Simulation summary

tetragonal CoFe₂B₂ (No. 127) by BEEF-vdW → average DOS within approximately ±0.2 eV of the Fermi level 0.854 states/eV per atom, spin polarisation in the vicinity of the Fermi level -28.70 %, highest spin magnetic moment among all atomic sites 1.753 Bohr magnetons
(112̄0) rhombohedral In₃Au₃Sb surface (No. 148), thickness t = 8.3 Å by PBEsol (remark: doubtful) → average DOS within approximately ±0.2 eV of the Fermi level 0.372 states/eV per atom
trigonal RhAg₂Br₆ (No. 162) by rVV10 → average DOS within approximately ±0.2 eV of the Fermi level 0.928 states/eV per atom, second-order elastic constant C11 47.39 GPa, second-order elastic constant C12 28.77 GPa, second-order elastic constant C13 14.79 GPa, second-order elastic constant C33 29.90 GPa, second-order elastic constant C44 -0.12 GPa
(112̄0) hexagonal Hg₂U surface (No. 191), thickness t = 10.1 Å by MS-B86bl → average DOS within approximately ±0.2 eV of the Fermi level 1.695 states/eV per atom, spin polarisation in the vicinity of the Fermi level 51.36 %, highest spin magnetic moment among all atomic sites 3.048 Bohr magnetons
trigonal Al₂CuNiCo (No. 156) by r2SCAN-L → average DOS within approximately ±0.2 eV of the Fermi level 0.564 states/eV per atom
monoclinic Mo₈Ti (No. 12) by LDA → average DOS within approximately ±0.2 eV of the Fermi level 0.578 states/eV per atom
MgSc2Sn2 (P4/mbm), (100) surface, 11.1 Å film by v2-sregTM → average DOS within approximately ±0.2 eV of the Fermi level 0.624 states/eV per atom
(100) tetragonal CuRhScSi₂ surface (No. 119), thickness t = 7.7 Å by HISS → average DOS within approximately ±0.2 eV of the Fermi level 0.431 states/eV per atom
(101) tetragonal ZnAg₂La₃ surface (No. 123), thickness t = 10.6 Å by LDA (remark: doubtful) → average DOS within approximately ±0.2 eV of the Fermi level 1.189 states/eV per atom
(110) cubic InZnPd₂ surface (No. 225), thickness t = 8.9 Å by PBEsol → average DOS within approximately ±0.2 eV of the Fermi level 0.429 states/eV per atom
(100) tetragonal Al₄Nb₂La surface (No. 139), thickness t = 14.0 Å by HSE03 → average DOS within approximately ±0.2 eV of the Fermi level 0.560 states/eV per atom
(101̄1) rhombohedral Ca₄S₃ surface (No. 166), thickness t = 10.2 Å by HSEsol → average DOS within approximately ±0.2 eV of the Fermi level 0.232 states/eV per atom
orthorhombic Zr₃CAs (No. 63) by r²SCAN → average DOS within approximately ±0.2 eV of the Fermi level 0.389 states/eV per atom
(110) monoclinic Ni₂Co₇Ir surface (No. 12), thickness t = 9.8 Å by PBEsol → average DOS within approximately ±0.2 eV of the Fermi level 1.276 states/eV per atom, spin polarisation in the vicinity of the Fermi level -62.32 %, highest spin magnetic moment among all atomic sites 1.932 Bohr magnetons
hexagonal Ga₃PdCa₃Ge₂ (No. 189) by WC → average DOS within approximately ±0.2 eV of the Fermi level 0.321 states/eV per atom
MgCoZn12 (C2/m), (100) surface, 10.4 Å film by r²SCAN → average DOS within approximately ±0.2 eV of the Fermi level 0.281 states/eV per atom
(100) orthorhombic Ti₂BN surface (No. 63), thickness t = 4.7 Å by r²SCAN → average DOS within approximately ±0.2 eV of the Fermi level 0.671 states/eV per atom
(100) tetragonal Ni₄La₂P₃ surface (No. 119), thickness t = 5.9 Å by PBEsol → average DOS within approximately ±0.2 eV of the Fermi level 0.673 states/eV per atom
(010) orthorhombic AlAuCaSr surface (No. 38), thickness t = 6.5 Å by HSE06 (remark: doubtful) → average DOS within approximately ±0.2 eV of the Fermi level 0.750 states/eV per atom
IrIn2, (110) film, about 9 Å thick, with Mg for the outermost In by PBEsol (remark: doubtful) → average DOS within approximately ±0.2 eV of the Fermi level 0.445 states/eV per atom
Co2Ni3Al2 (C2/m), (100) surface, 11.2 Å film by AM05 → average DOS within approximately ±0.2 eV of the Fermi level 1.093 states/eV per atom, spin polarisation in the vicinity of the Fermi level -45.29 %, highest spin magnetic moment among all atomic sites 1.496 Bohr magnetons
Ir₈Ru, (110)-oriented slab, ~12 Å thick ({100} of the parent cubic lattice), outermost Ir replaced by Au by r²SCAN → average DOS within approximately ±0.2 eV of the Fermi level 0.998 states/eV per atom
(001) monoclinic Sn₂Ag₂Ba₃ surface (No. 12), thickness t = 7.8 Å by PBEsol → average DOS within approximately ±0.2 eV of the Fermi level 0.908 states/eV per atom
TiWO₄, (110)-oriented slab, ~7 Å slab cut parallel to {100} of the tetragonal parent structure, with Te occupying the outermost O sites by optPBE-vdW → average DOS within approximately ±0.2 eV of the Fermi level 0.317 states/eV per atom
monoclinic Mo₃Nb₂Se₁₀ (No. 8), 2D sheet, layer count 2 by rev-vdW-DF2 → average DOS within approximately ±0.2 eV of the Fermi level 0.266 states/eV per atom
(010) orthorhombic Ru₂BaGe₂ surface (No. 70), thickness t = 13.1 Å by GAM → average DOS within approximately ±0.2 eV of the Fermi level 0.619 states/eV per atom
Ru2AlP (Cmcm), (100) surface, 7.7 Å film by PBEsol (remark: doubtful) → average DOS within approximately ±0.2 eV of the Fermi level 0.473 states/eV per atom
(110) monoclinic Nb₂Te surface (No. 12), thickness t = 10.2 Å by HSE06 → average DOS within approximately ±0.2 eV of the Fermi level 0.363 states/eV per atom
(100) orthorhombic CoYb₃ surface (No. 62), thickness t = 3.6 Å by r2SCAN+rVV10 → average DOS within approximately ±0.2 eV of the Fermi level 4.153 states/eV per atom, spin polarisation in the vicinity of the Fermi level -62.59 %, highest spin magnetic moment among all atomic sites 1.445 Bohr magnetons
(010) monoclinic Sc₆SiS₅ surface (No. 12), thickness t = 11.0 Å by EV93 → average DOS within approximately ±0.2 eV of the Fermi level 0.571 states/eV per atom
LaPd4Sn2 (P42/mnm), (100) surface, 8.0 Å film by WC → average DOS within approximately ±0.2 eV of the Fermi level 0.515 states/eV per atom
(101) tetragonal Fe₂EuP₂ surface (No. 139), thickness t = 3.5 Å by HSEsol → average DOS within approximately ±0.2 eV of the Fermi level 0.179 states/eV per atom, spin polarisation in the vicinity of the Fermi level 44.36 %, highest spin magnetic moment among all atomic sites 6.905 Bohr magnetons